formula; space group; case; method; remark; result; measured
reaction Ru(EtCp)2* + H* → Ru(EtCp)* + EtCpH* on Ru(0001) precovered with 10.1 H per nm²; -; 1.59 nm² cell, EtCpH: 1-ethylcyclopentadiene; optB88-vdW//rev-vdW-DF2; "the same calculation in rev-vdW-DF2 missed its lab check on clean surfaces' barriers; the search may have missed a lower arrangement of the layer; the path may rise further; only an estimate, as no saddle converged"; activation barrier with respect to the separately adsorbed reactants 1.05 eV; -
OH-terminated SiO2(101) (α-cristobalite, single silanols, 4.9 OH nm⁻²); -; "etch step (*O)2GeF2 + HCl(g) → (*O)GeClF2 + *OH (HCl breaking the Ge-O back bond; once the site has reacted with 1 HF; Ge in place of the reacting Si atom), computational cell spanning 1.63 nm² in the surface plane"; r²SCAN+rVV10; not checked against measurements; "pre-reaction adsorption energy (negative = favorable) -0.44 eV; relative energy of the product (separated reactants = 0) -0.48 eV"; -
N-terminated rock-salt TiN(111) barrier layer of 7 atomic planes between fcc Al(111) leads; -; bottom to top, strain up to 3.7%, close-packed rows parallel, leads aligned; DFT (r2SCAN); "this method missed its lab check; an idealized interface"; work of adhesion between the TiN and the upper Al 4.83 J/m2; -
polar orthorhombic (Pca21) ZrO2 with La on 3.12% of the cation sites and F on 1.56% of the anion sites; -; stress-free, one quasi-random Zr31LaO63F cell; r²SCAN+rVV10; -; "⟨ε^S⟩, static relative permittivity 25.4; static dielectric constant along the long a axis at fixed strain 21.6; ε_22^S (static) 27.2; clamped static relative permittivity along the polar axis c 27.4"; -
AlB2-type niobium diboride; P6/mmm, No. 191; -; RPBE; -; "a 3.124 Å; unit-cell edge length c 3.342 Å"; a = 3.09, c = 3.3 Å (hexagonal)
breaking of the Ge-O bond in a cluster model of GeO2, GeCl2(OH)-OGeH3, by HF with H3O⁺ participation in the aqueous phase; -; with 3 extra water molecules treated explicitly, 1 mol L⁻¹ preassembled etchant, via an associative pathway; r²SCAN-D4/SMD//B3LYP-D4; this method missed its lab check; "largest free energy barrier at 25 °C measured from the reactants or any preceding minimum 39.9 kJ mol⁻¹; base-10 logarithm of the per-bond Eyring rate in s⁻¹ at 25 °C and a pre-associated etchant concentration of 1 mol L⁻¹ 5.8"; -
O interstitial in amorphous InGaZnO4 (cooling rate 270 K/ps); -; charge -2, as an oxide ion, with O bonded to Ga at 1.89 Å, Ga at 1.93 Å, Ga at 1.98 Å; DFT (r2SCAN); a learned potential made the glass; "highest harmonic vibrational frequency of the defect atoms (host fixed) 622 cm⁻¹; q_Bader of that O -1.34 e"; -
single Cu adatom on Al-substituted Mo(110) (Al in 1/4 of the top layer); -; -; RPBE; "not checked against measurements; the added element's arrangement is assumed"; hopping barrier along the easiest diffusion direction 0.353 eV; -
HF + cyclo-(OSiH2OSiH2OSiH2) → HOSiH2OSiH2OSiH2F transition state (gas phase); -; "singlet path; second reactant: a molecular model of a siloxane ring of three Si; surface modeled: silica"; ωB97X-D3(BJ); -; "distance between the H and F atoms of the bond being broken 1.29 Å; H-F Mayer bond order (breaking bond) 0.34; distance between the Si and O atoms of the bond being broken 1.81 Å; Si-O Mayer bond order (breaking bond) 0.73; r_H–O (forming bond) 1.10 Å; H–O Mayer bond order (forming bond) 0.59"; -
elemental rhodium; Fm-3m, No. 225; Pt_Rh at the (111) CTB; DFT (r2SCAN); not checked against measurements; "segregation energy at the site closest to the fault plane (negative = bound) 0.019 eV; ΔE_seg (most favorable site near the fault, negative = segregation favored) 0.017 eV"; -
amorphous Ga2O3; -; "O atom (neighbours Ga at 1.82 Å (which has 4 O), Ga at 1.87 Å (5 O), Ga at 1.94 Å (5 O); 3.14 Å from the defect) at an O vacancy (charge +2; the missing O was bonded to 3 Ga; nearest metals Ga at 1.8 Å, Ga at 2.2 Å, Ga at 2.4 Å, Ga at 2.4 Å and Ga at 3.2 Å)"; DFT (r2SCAN); "such values missed their lab check; a learned potential made the glass; includes a lasting rearrangement of the glass; the sign means little, as η is near 1"; "electric quadrupole coupling constant C_Q of the O-17 nucleus -3.55 MHz; electric-field-gradient (EFG) asymmetry η 0.91"; -
otherwise clean Si(001)-2×1 with one Ge atom in the nearest top site of the same kind that isn't bonded to the site; -; "reaction SiH3* → SiH2* + H* (decomposition of an adsorbed fragment; the group's H moves to a surface Si atom that is three or more bonds from its site, and its Si atom bonds to a surface Ge atom that is two bonds from its site) at the two atoms of one dimer (Si-SiH3 and Si-H), cell cross-section 2.36 nm² parallel to the surface"; HSE06-D3(BJ)//r²SCAN+rVV10; not checked against measurements; "net energy change on reaction, ΔE -0.31 eV; ΔE_r to the product at the lowest-energy site found -0.84 eV"; -
otherwise passivated Si(001)-(2×1):H surface; -; reaction GeH3C4H9(g) → GeH2C4H9* + H* (dissociative adsorption) at the two atoms of one dimer (bare Si and bare Si), calculated in a cell of 2.36 square nanometers; r²SCAN+rVV10; -; "ZPVE correction to ΔE‡ referenced to the adsorbed reactants -0.02 eV; change in zero-point energy from the separated reactants to the transition state -0.03 eV; zero-point correction to the adsorption energy of the unreacted molecule -0.01 eV; zero-point correction to the reaction energy (from the separated reactants to the product) 0.02 eV"; -
RbAu5; P6/mmm, No. 191; crystal structure from r2SCAN; r²SCAN + SOC; -; "product of bulk resistivity and electron mean free path for current along a, with constant mean free path 23.4 ×10⁻¹⁶ Ω m²; resistivity–mean free path product for transport along c, constant-λ approximation 15.4 ×10⁻¹⁶ Ω m²; ρλ product (constant mean free path, from the direction-averaged conductivity) 20.0 ×10⁻¹⁶ Ω m²"; -
titanium(III) nitride; Fm-3m, No. 225; aluminum diffusion by exchange with a vacancy, at a N lattice site with a paired N vacancy, rich limits bounded by the pure elements or by spontaneously forming vacancies, no competing compounds included; DFT (r2SCAN); "this method missed its lab check; diffusion in real samples may be far faster"; "Q with thermal equilibrium vacancies (Ti-rich limit) 2.07 eV; Q with thermal equilibrium vacancies (N-rich limit) 4.28 eV"; -
[Cu(OH)(H2O)5]2+ in water; -; triplet state, octahedral geometry; ωB97M-V/SMD//B3LYP-D4 with no outer waters; a ligand is largely a radical, so the oxidation state is only formal; "orbital energy of the HOMO -11.189 eV; LUMO eigenvalue (state may have diffuse character) -2.342 eV; solvation energy ΔE_solv in implicit solvent -944.0 kJ mol⁻¹; dipole moment (origin at the center of mass) 7.08 D"; -
CH2CH(O)CHC adsorbed on Ir(111); -; -; r²SCAN+rVV10//rev-vdW-DF2; the same calculation in rev-vdW-DF2 missed its lab check; reaction energy to form it from the gases CH4, H2O and H2 4.16 eV; -
wurtzite ZnO; P63mc; Au on Zn's site, charge -1, Au relaxed off the site, no free-carrier scattering, 1e20 defects/cm³; PBEsol (partly with r²SCAN force constants) + T-matrix and Boltzmann transport; "the same calculation in r2SCAN missed its lab check on dopants that give free carriers; the defect's scattering is probably a little low; the longest shear waves are probably too slow"; "average rate of phonon scattering by defects at 0.5 THz from bond-stiffness changes alone 0.053 ns⁻¹; average rate of phonon scattering by defects at 1 THz from bond-stiffness changes alone 0.76 ns⁻¹"; -
loss of one H atom from adsorbed CH3C(CH2)NC to the Ni/Si-terminated NiSi(111) surface, leaving CH2C(CH2)NC* and H*; -; -; harmonic transition-state theory on r²SCAN+rVV10//rev-vdW-DF2; "the same calculation in rev-vdW-DF2 missed its lab check on barriers; the barrier may be far too high, as the path may not begin at the reactant's lowest pose"; common logarithm of the rate constant of the back reaction in s⁻¹ per site, at 300 °C and unit coverages 1.7; -
alpha-aluminum(III) oxide; -; ruthenium incorporated on the aluminum sublattice (RuAl), spin state with total moment 1 μB for defect charge -2 and 2 μB for defect charge -3, metastable form of the defect at charge -2; DD-r²SCAN; one charge is never the lowest (negative U); "configuration coordinate displacement ΔQ for the -2/-3 transition 3.75 amu^½ Å; largest atom displacement on changing charge state, -2/-3 0.30 Å"; -
gaseous Te(CF3)2; -; name: bis(trifluoromethyl)tellurium; PBE0-D3(BJ)//ωB97X-D3(BJ); not checked against measurements; "IP_vert 9.56 eV; adiabatic ionisation energy 9.24 eV; vertical EA 0.36 eV; adiabatic electron affinity (AEA) 1.23 eV; anion vertical electron detachment energy (VEDE) 3.06 eV"; -
amorphous Si3N4 with 4.3 NH2 and 4.3 NH per nm²; -; "(cyclopentadienyl)tris(dimethylamido)hafnium adsorbed on a full inhibitor layer of 1,2,4-triazole (bound by triazole + NH2* → C2H2N3* + NH3; 3.4 per nm²), 1.16 nm² cell"; ωB97M-V//r²SCAN+rVV10; "not checked against measurements; one patch of a glass that a learned potential made; the slab has a lower form"; molecular E_ads, negative for exothermic adsorption -0.98 eV; -
bare Si0.5Ge0.5(100), with buckled dimers (p(2×2)) versus amorphous Al2O3 with 7.2 OH per nm²; -; initial uptake of SiH2Cl2 with no inhibitor, precursor pressure of 10 Pa; transition-state theory on optB88-vdW//r²SCAN+rVV10 (no better than guessing on published processes); "r2SCAN+rVV10 missed its lab check on sticking probabilities; first steps on ideal surfaces, not a film's selectivity; one patch of a glass that a learned potential made; the limits are for a further step that takes 1 s or no time; the slab has a lower form; this approach missed its lab check on selectivity; uptake on Al2O3 may be too high; uptake on bare SiGe may be too low"; "low end of the range for log10 of the rate of uptake on bare SiGe normalised to that on Al2O3 at 400 °C -3.8; low end of the range for log10 of the rate of uptake on bare SiGe normalised to that on Al2O3 at 500 °C -5.1; low end of the range for log10 of the rate of uptake on bare SiGe normalised to that on Al2O3 at 600 °C -6.0; upper bound on log10 of the uptake rate ratio of bare SiGe to Al2O3 at 400 °C -2.8; upper bound on log10 of the uptake rate ratio of bare SiGe to Al2O3 at 500 °C -2.7; upper bound on log10 of the uptake rate ratio of bare SiGe to Al2O3 at 600 °C -2.5"; -
P-for-Cu substitution at the (211) twin boundary in θ-CuAl2; -; one impurity atom per 0.74 nm²; DFT (PBEsol); not checked against measurements; Rice-Wang ΔW_sep per solute, most favorable free-surface site on either side of the fracture (< 0 embrittling) -1.26 eV; -
amorphous In-Ga-Zn oxide (In:Ga:Zn = 1:3:2); -; "Zn atom (bonded to 2 O and 1 H; to 3 O without the defect; 1.51 Å from the defect) at an O vacancy holding one H (charge -1; as H on metal; the missing O was bonded to 1 In, 1 Ga and 1 Zn; nearest metals Zn at 1.5 Å, Ga at 1.6 Å, In at 2.4 Å, Ga at 3.1 Å and Zn at 3.3 Å)"; LAK on r²SCAN geometries; "such values missed their lab check; a learned potential made the glass; the structure isn't a minimum in HSE06; metals trap two of the electrons, and in HSE06 such forms are almost never as stable as charge +1; the sign means little, as η is near 1"; ⁶⁷Zn NQCC (C_Q) -17.6 MHz; -
initially clean anatase TiO2(101) after substitution of 7.8 O atoms per nm², each by 2 F; -; simulation cell with a 1.16 nm² cross-section parallel to the surface; HSE06//r²SCAN+rVV10; a rebuilt layer, which a real surface needn't reach; E_vac(modified) − E_vac(unmodified), each relative to the potential deep in the slab 1.98 eV; -
BC adsorbed on Al-terminated Al3Ti(110); -; -; RPBE//rev-vdW-DF2; the same calculation in rev-vdW-DF2 missed its lab check; reaction energy to form it from the gases BH3, CH4 and H2 1.29 eV; -
Σ3 (55-1)/(117)[1-10] asymmetric tilt grain boundary in rock-salt TiC; -; -; DFT (r2SCAN); -; "shortest C-C contact 1.39 Å; shortest C-Ti contact 2.01 Å; shortest Ti-Ti contact 2.85 Å"; -
gas-phase dissociative ionization e⁻ + InMe3(py) → InMe3⁺ + pyridine + 2 e⁻; -; py: pyridine; ωB97M-V//ωB97X-D3(BJ); not checked against measurements; thermochemical onset at 0 K 8.79 eV; -
adsorbed SiClI3 on the silicon-terminated (210) surface of HfSi (indexed with b < c < a); -; -; rev-vdW-DF2; "an adsorbate has partly split; a pose with a barely broken bond is lower; some starts fell apart, so it may be short-lived"; "nearest-neighbour Cl_ads–Hf_surf distance 2.72 Å; minimum Si(ads)-Si(surf) bond distance 2.42 Å; nearest-neighbour I_ads–Hf_surf distance 2.82 Å; Cl–Si bond length in the adsorbate 2.66 Å; max. Si-I bond length (adsorbate) 3.11 Å"; -
amorphous oxide with a metal composition of In:Ga:Zn = 5:1:3; -; "In atom (bonded to 6 O; 3.58 Å from the defect) at an O vacancy (charge 0; the missing O was bonded to 2 In, 1 Ga and 1 Zn; nearest metals Ga at 1.7 Å, Zn at 1.7 Å, In at 2.5 Å, In at 3.0 Å and Ga at 3.5 Å)"; DFT (r2SCAN); "not checked against measurements; a learned potential made the glass; with the core hole its sign may differ"; "initial-state ΔBE(In 1s) vs. the In mean in the defect-free film 0.25 eV; initial-state In 1s core-level binding energy shift relative to the same atom in the defect-free structure 0.20 eV"; -
GaAs(100)-(2×2), ending in As-S pairs; -; "surface S atom (bonded to As and 2 Ga; 0.4 Å below the surface's top heavy atom; one of 4 alike)"; PBEsol ΔSCF on r²SCAN+rVV10 geometries; its lab check passed, but had no case like this; S 2p3/2 core-electron binding energy (CEBE) relative to vacuum after calibration to a single measured line 167.04 eV; -